First-principles data

| Compound | Space group | Theory | Calculated minimum vertical band gap in the presence of SOC [eV] |
|---|---|---|---|
| CdSbSe2Cl | C2/m, monoclinic | r2SCAN+rVV10 | 1.41 |
| ZnHgBa2O2Se2 | P3m1, trigonal | DFT-r2SCAN | 1.27 |
| Mo2AgSbO8 | I-4, tetragonal | DFT-r2SCAN | 2.05 |
| CaBaK2Sb2 | Pmc2_1, orthorhombic | r2SCAN+rVV10 | 1.48 |
| CsBiMgI6 | P312 | r2SCAN+rVV10 | 2.10 |
| Ta3YO9 | P2_1/m, monoclinic | DFT-r2SCAN | 3.99 |
| LaTl3Br6 | P2_1/c, monoclinic | r2SCAN+rVV10 | 3.53 |
| K2ZnSiTe4 | I-42m | r2SCAN+rVV10 | 1.32 |
| Cs3Bi2Br6Cl3 | P-3m1 | r2SCAN+rVV10 | 2.20 |
| Pb3Zn3PoO14P2 | P321, trigonal | DFT-r2SCAN | 2.65 |
| C12H14I6N2 | P-1 | r2SCAN+rVV10 | 1.16 |
| Sb3O4F | P2/c, monoclinic | DFT-r2SCAN | 3.24 |
| UCsO3F | P2_1/m, monoclinic | DFT-r2SCAN | 1.99 |
| Mg2Li2TeO6 | C2/m, monoclinic | DFT-r2SCAN | 4.38 |
| SrCs2I2Cl2 | I4/mmm, tetragonal | r2SCAN+rVV10 | 4.49 |
| SrRa2S3 | P-3m1, trigonal | r2SCAN+rVV10 | 2.67 |
| Cs3K3Te2Se4 | P-62m | r2SCAN+rVV10 | 0.96 |
| Au2BaGeS4 | C222_1, orthorhombic | DFT-r2SCAN | 1.42 |
| Rh2ZrHfSb2 | Pm, monoclinic | DFT-r2SCAN | 1.22 |
| Au2K6ICl3 | C2/m, monoclinic | r2SCAN+rVV10 | 3.24 |
| Ra2YB2O6Cl | P2_1/m, monoclinic | DFT-r2SCAN | 4.61 |
| In2SrTlBr5 | Cmc2_1, orthorhombic | r2SCAN+rVV10 | 2.46 |
| Ag4IBrCl2 | I-4 | r2SCAN+rVV10 | 1.46 |
| In3LiK2I6 | C2/m, monoclinic | r2SCAN+rVV10 | 2.48 |
| Sn2PbRb2Se4 | C2/m, monoclinic | r2SCAN+rVV10 | 0.92 |
| AgTaWO6 | P-31c | DFT-r2SCAN | 2.02 |
| AlTlK2F6 | R-3, rhombohedral | DFT-r2SCAN | 5.28 |
| Sb3SeBr7 | P3m1, trigonal | r2SCAN+rVV10 | 2.02 |
| Rb2TlAlO4 | I-4 | DFT-r2SCAN | 2.50 |
| Li3Y3ZrTe8 | R-3m | r2SCAN+rVV10 | 0.52 |
| Ga2RaSiS6 | P1, triclinic | DFT-r2SCAN | 3.52 |
| GaIn2RbI8 | P-3, trigonal | r2SCAN+rVV10 | 1.99 |